crystal; symmetry; case; method; remark; result
two H at a single O vacancy site in amorphous Ga Zn oxide with Ga and Zn in the atomic ratio 1:1; -; -; DD-PBE0; "a learned potential made the glass; not checked against measurements"; s.d. among sites of the barrier for the easiest single hop taking two metal-bound hydrogen atoms to one metal-bound hydrogen atom and an OH group (defect charge 0) 0.12 eV
As_Al near the interface of Al₂O₃-capped, cation-terminated In₀.₅Ga₀.₅As(001); -; 3.2 Å into the amorphous Al2O3 from interface 1, the upper cation-terminated (001) face of In0.5Ga0.5As against Al2O3, at a site bonded to 4 O; r2SCAN; "one site in one model; one charge is only metastable; not converged with the cell's size; the same calculation in HSE06 missed its lab check"; "ε(+2/0) − E_VBM, In₀.₅Ga₀.₅As -0.38 eV; ε(+1/0) − E_VBM, In₀.₅Ga₀.₅As -1.36 eV"
AlHF₂_ads → AlHF_ads + F_ads on aluminum-terminated NiAl(100); -; -; optB88-vdW//rev-vdW-DF2; the same calculation in rev-vdW-DF2 missed its lab check; "activation energy from the adsorbed reactant 0.44 eV; transition-state energy relative to the gas-phase reactant -2.13 eV"
Ru(0001), with a quarter layer of O in hcp hollows (2×2); -; Hf atom (bonded to 4 N, and to O of the surface) of intact adsorbed Hf(NEtMe)4, coverage 0.57 per nm²; RPBE ΔSCF on r2SCAN+rVV10 geometries; "its lab check passed, but had no case like this; its calibration, in a metal, may not carry over; less sure for a transition metal in a compound"; Hf 4f7/2 binding energy (referenced to the Fermi level, calibrated to one measured line) 15.53 eV
boron phosphide (BP); F4̄3m, no. 216; under [100] uniaxial tensile stress; r2SCAN; -; small-strain Young's modulus 338 GPa
Zn₄SeS₃; P4̄3m, no. 215; Siᵢ defect, atomically ordered alloy; r2SCAN; "the spin is unsure; a lower state may be missing"; "number of unpaired electrons in the +2 charge state 0.0; number of unpaired electrons in the +1 charge state 1; number of unpaired electrons in the 0 charge state 0.0; number of unpaired electrons in the -1 charge state 1; number of unpaired electrons in the -2 charge state 0.0; local magnetic moment on the Si atom in charge state +1, within its PAW sphere 0.15 Bohr magnetons"
gaseous AsO2Br; -; name: bromodioxoarsenic; binary-encounter-Bethe (BEB) theory on G0W0 levels//ωB97X-D3(BJ); not checked against measurements; "total electron ionization cross section at 100 eV 9.64 Å²; total electron ionization cross section at 200 eV 7.82 Å²; total electron ionization cross section at 500 eV 4.66 Å²; total electron ionization cross section at 1000 eV 2.84 Å²"
clean monoclinic HfO₂(1̄11) surface; -; band of the antisymmetric Hf-O stretch of O bonded to three Hf and Mo (one mode per cell) at the reacting site after the step MoCl5 → MoCl4* + Cl*, 1.3 nm² supercell; rev-vdW-DF2; "such values missed their lab check in r2SCAN+rVV10; the product may have lower forms; less sure, as it couples to atoms that were held"; harmonic vibrational wavenumber ν̃ 567 cm⁻¹
the aqueous cleavage of the Si-N bond of Si(NHSiH3)2(NH2)-NHSiH3 (a cluster model of silicon nitride) by HF with HCl; -; 3 further explicit waters, etchant at 1 mol/L, its parts already together, associative path; r2SCAN-D4/SMD//B3LYP-D4; this method missed its lab check; "relative Gibbs energy of TS3 (Si-N scission, 25 °C, separated reactants = 0) -49.6 kJ/mol; relative Gibbs energy of the post-reaction complex (25 °C, separated reactants as zero) -111.4 kJ/mol"
an N vacancy with added O near the interface of SiO2 on GaN(1-100); -; 0.5 Å into the GaN from interface 1; HISS; "one site in one model; a metastable level in HSE06; the same calculation in HSE06 missed its lab check"; "ε(+1/0) − E_VBM, GaN 3.63 eV; ε(0/-1) − E_VBM, GaN 3.09 eV"
the reaction Mo(PF3)4* → Mo(PF3)3* + PF3* on Mo/N-terminated β-Mo2N(001); -; -; rev-vdW-DF2; -; "length of the breaking Mo-P bond in the transition state 2.81 angstrom; magnitude of the TS imaginary frequency with the slab atoms held fixed 73 cm⁻¹; net Bader charge on the adsorbate in the activated complex -1.21 e; ZPE(TS) − ZPE(reactant state) -0.05 eV"
cubic yttrium oxide; Ia3̄, no. 206; Oᵢ–Oᵢ pair, charge -1, spin 1/2, about C1 symmetry, nucleus: Y with 7 O at 2.26 to 2.36 Å, 2.26 Å from the atom with the most spin; HSE06; this charge is never the stable one; "spin density integrated over the atom's Voronoi cell -0.009 electrons; Ns↑ − Ns↓ in the atom's PAW sphere -0.002 electrons; local p-channel spin population (PAW-sphere projection) -0.004 electrons; d-orbital spin population in the atom's PAW sphere -0.010 electrons; f-orbital spin population in the atom's PAW sphere 0.001 electrons"
layer of (001)-oriented m-HfO₂ with an amorphous SiO₂ underlayer; -; "O atom (bonded to 2 Si at 1.64 Å with an angle of 136°; 4.6 Å from the defect's centre; 4.1 Å into the amorphous SiO2 from the other interface) at an O vacancy (charge 0; 6.2 Å into the amorphous SiO2 from the interface) in a stack"; HSE06; one small model of the interface; q_O (IAO, ground state) -0.92 e
ZrB2; P6/mmm; Re migration by the vacancy mechanism, on Zr's site, paired with a vacancy of Zr, rich limits set by the pure elements or spontaneous vacancies, ignoring other compounds; optB86b-vdW on r2SCAN geometries; "the same calculation in r2SCAN missed its lab check; may not be converged with the cell's size; diffusion in real samples may be far faster"; "Q with thermal equilibrium vacancies (Zr-rich limit) 10.49 eV; Q with thermal equilibrium vacancies (B-rich limit) 7.33 eV"
β-Si3N4(0001) with 6.0 NH2 and 6.0 NH per nm²; -; band of the Si-N stretch of NH2 bonded to Hf and Si (4 modes per cell) at the reacting site after the step N-HfCl3* + NH3 → N-HfCl2(NH2)* + HCl (earlier: HfCl4 binds at N-H and loses Cl as HCl), 1.5 nm² cell; r2SCAN+rVV10; "such values missed their lab check in r2SCAN+rVV10; the product may have lower forms; less sure, as it couples to atoms that were held"; "ν̃_harm of the band's lowest-wavenumber component 764 cm⁻¹; maximum harmonic wavenumber among the band's modes 842 cm⁻¹; harmonic infrared absorption frequency for surface-normal polarisation 829 cm⁻¹; ω_harm (E ∥ surface) 796 cm⁻¹"
amorphous In-Ga oxide (In:Ga = 2:1); -; "In atom (bonded to 6 O; 3.22 Å from the defect) at an O vacancy (charge +2; the missing O was bonded to 2 In and 1 Ga; nearest metals Ga at 2.6 Å, In at 2.6 Å, In at 2.8 Å, In at 3.2 Å and In at 3.4 Å)"; r2SCAN; "such values missed their lab check, which had only other elements; a learned potential made the glass; includes a lasting rearrangement of the glass; the sign means little, as η is near 1"; "quadrupole coupling constant C_Q of ¹¹⁵In -193 MHz; quadrupole asymmetry parameter η 0.98"
the reaction MoCl4* → MoCl3* + Cl* on Mo/Si-terminated tetragonal MoSi2(110); -; -; optB88-vdW//rev-vdW-DF2; the same calculation in rev-vdW-DF2 missed its lab check; "activation energy from the adsorbed reactant 0.63 eV; transition-state energy relative to the gas-phase reactant -4.36 eV"
silicon (Si); -; Ga_{Si}–Coᵢ pair, charge 0, spin 1, about C3v symmetry, nucleus: Si with 4 Si at 2.36 to 2.39 Å and 1 Co at 2.75 Å, 2.75 Å from the atom with the most spin, mean of 3 alike; DD-PBE0 on HSE06 geometries; the isotropic part lacks core polarization; "²⁹Si a_iso -10.1 MHz; anisotropic part b of the silicon-29 hyperfine interaction (where A∥ = a + 2b) -1.04 MHz"
aqueous [VOF(OH)2(H2O)]⁻; -; trigonal bipyramidal, doublet; ωB97M-V/SMD//B3LYP-D4 with 12 explicit outer waters; -; summed IAO partial charge of the outer waters -0.23 e
gaseous GaH2(C2H5); -; -; ωB97X-D3(BJ); -; electric dipole magnitude 0.78 D
gallium nitride (GaN); P6₃mc, no. 186; Be_Ga at the perfect basal screw dislocation, Burgers vector 1/3⟨11-20⟩, line along ⟨11-20⟩, core structure: shuffle set, in the middle of a six-membered ring, one defect per 12.7 Å of line; r2SCAN; -; "shortest interatomic distance from Be in the bulk crystal (charge state -1) 1.82 angstrom; q_Löwdin(Be), bulk, defect charge -1 1.56 e"
clean W(110) surface; -; Cl atom (bonded to 3 W of the surface) of the adsorbed product of the step AlCl3 → AlCl2* + Cl*, areal coverage of 0.88 per square nanometer; r2SCAN on r2SCAN+rVV10 geometries; the product may have lower forms; "ground-state q_Bader(Cl) -0.62 e; final-state partial charge on Cl from Bader analysis, including the charge of the core hole -0.11 e; Bader electron gain ΔN of the adsorbate in response to core ionization (overestimates the transferred charge) 0.53"
Ti2AlC; P63/mmc; Y on Al's site; r2SCAN; -; "QTAIM atomic charge q(Y) 0.74 e; magnetic moment on the Y atom 0 Bohr magnetons; V_rel 8.7 Å³; d_min(Y-Ti) 2.95 angstrom; d_min(Y-Al) 3.14 angstrom"
a 5-atom Pd cluster on bare GaAs(110); -; lowest heaped or upright form; r2SCAN+rVV10; an atom lies within the surface; "minimum Pd–Pd distance within the cluster 2.69 angstrom; d_min to surface As 2.33 angstrom; sum of the Bader charges of the cluster atoms -1.15 e; μ_spin(cluster), Hirshfeld 0.0 Bohr magnetons; cluster/support interaction energy with the isolated cluster kept at its adsorbed geometry (positive for attraction) 12.48 eV"